DFT results

TiGaO3 in R3c by SevenNet-0 (machine-learned potential) → energy of mixing from Ga2O3 and Ti2O3 in the R-3c structure 65.39 meV/atom
Ti$_{3}$GaO$_{6}$ in R3 by DFT (PBE) (remark: doubtful: it includes the strain energy of another functional's geometry) → energy of mixing from Ga2O3 and Ti2O3 in the R-3c structure 71.89 meV/atom